Calculated properties

According to r²SCAN, BaAg8Zn4 (space group I4/mmm) has a plasma frequency ωp of 5.55 eV, an RMS Fermi velocity of 7.49 ×10⁵ m/s, an interconnect figure of merit ρλ of 12.8 ×10⁻¹⁶ Ω m², a minimum plasma frequency of 5.32 eV, a ħω_p (max) of 5.66 eV and a ρ × λ (best axis) of 12.6 ×10⁻¹⁶ Ω m². According to r2SCAN+rVV10, Ag₄Bi₃GeTe₈ (space group R3̄m, #166) has an orbital-resolved DOS at EF for Te 5p (eV⁻¹ per Te atom) of 0.35. According to r²SCAN, Co₃NiSi₄ (space group R3, #146) has a C11 of 407 GPa, a C12 of 157 GPa, a C13 of 152 GPa, a C33 of 408 GPa, a C44 of 110 GPa and a C14 of -1.9 GPa. According to r²SCAN, Mg₂SbO₂(AsO₄) (space group Cmcm, #63) has an energy offset between the first and second valence bands of 0.34 eV. At the r²SCAN level, KAlP₄O₁₂ (space group C2/m, #12) shows an energy above the convex hull of 0.0 meV/atom, a cohesive energy of 5.42 eV/atom and a density ρ of 2.49 g/cm3. At the r2SCAN+rVV10 level, La10Re2Br15 (space group P-1) shows a fully spin-polarised energy range at the top of the valence band of 0.10 eV and an opposite-spin conduction band edge above the CBM of 0.05 eV. According to r2SCAN+rVV10, Rb3Pr2YSe6 (space group C2/m) has a ΔEf of -2.02 eV/atom. At the r²SCAN level, ThGe (space group Fm3̄m, #225) shows an unscreened free-carrier plasma energy ħω_p of 1.70 eV, an energy of the lowest-lying plasmon of 11.40 eV, a solar absorptance of an opaque sample of 52 %, a visible light transmittance of a 10 nm film of 33 % and an average interband dielectric loss factor ε″ over the 800–2500 nm band of 27. At the r²SCAN level, Ta₂GaSb₃ (space group P4̄m2, #115) shows a density of states at the Fermi level of 0.30 per eV per atom. At the r²SCAN level, TaCrP (space group P4/nmm) shows a Cr spin moment magnitude (with SOC) of 1.52 μB. At the r²SCAN level, TlUO₂(HSeO₃)(SeO₃) (space group P2₁/c, #14) shows a number of electrons in occupied 2p states per O atom of 4.7 and a DOS-weighted average of E − E_VBM over occupied O 2p states of -2.55 eV. According to r²SCAN, FePt₆Ag (space group P4/mmm, #123) has an iron site moment of 3.56 μB.